DFT results

| formula | symmetry | theory | result |
|---|---|---|---|
| GeSiB5 | No. 5 | r2SCAN+rVV10 | volume per atom 10.8 Å³ per atom |
| Li2BaSiSe4 | I-42m | r2SCAN+rVV10 | net spin moment 0.00 Bohr magnetons per atom |